Within TM, Ti2W4CN5 (P3m1) is found to have a density of states N(E) averaged over approximately E_F ± 0.4 eV of 0.424 states/eV per atom.
Within DFT (r2SCAN), HfWTiN3 (P-3m1) (cell parameters taken from HfZrTiN3) is found to have a density of states N(E) averaged over approximately E_F ± 0.4 eV of 0.494 states/eV per atom.
LaScS2 (P4/mmm) was studied in hybrid DFT (HSE06), where its density of states N(E) averaged over approximately E_F ± 0.4 eV equals 0.506 states/eV per atom, its largest normal-mode wavenumber at the simulation cell's Brillouin-zone center equals 333.2 cm^-1 and its energy relative to the composition-weighted average of ScS and LaS in their Fm-3m forms equals 186.3 meV/atom.
Ba4AlGaTe8 (Pm) was studied in DFT (r2SCAN), where its density of states N(E) averaged over approximately E_F ± 0.4 eV equals 0.082 states/eV per atom, its largest normal-mode wavenumber at the simulation cell's Brillouin-zone center equals 333.2 cm^-1 and its energy relative to the composition-weighted average of Ba2AlTe4 and Ba2GaTe4 in their P21/m forms equals 0.033 meV/atom.
Within HISS, Ti2TaNbCu8 (C2/m) is found to have a density of states N(E) averaged over approximately E_F ± 0.4 eV of 0.309 states/eV per atom and an energy relative to the composition-weighted average of TiNbCu4 and TiTaCu4 in their Immm forms of 0.335 meV/atom.
CaMg3Ge8 (R-3m) was studied in AM05, where its density of states N(E) averaged over approximately E_F ± 0.4 eV equals 0.238 states/eV per atom.
L10 MnPd (P4/mmm) (+2% uniaxial strain along [001]) was studied in v2-sregTM, where its density of states N(E) averaged over approximately E_F ± 0.4 eV equals 0.420 states/eV per atom and its largest on-site spin moment equals 3.904 μB. Experiment gives unstrained MnPd (CuAuI type, P4/mmm) an ordered moment of 4.4 μB (for Mn, 298 K, neutron diffraction).
Hf2ZrTi6CN2 (Cm) was studied in DFT (r2SCAN), where its density of states N(E) averaged over approximately E_F ± 0.4 eV equals 0.611 states/eV per atom, its largest normal-mode wavenumber at the simulation cell's Brillouin-zone center equals 660.4 cm^-1 and its energy relative to the composition-weighted average of Zr3Ti6CN2 and Hf3Ti6CN2 in their C2/m forms equals 1.513 meV/atom.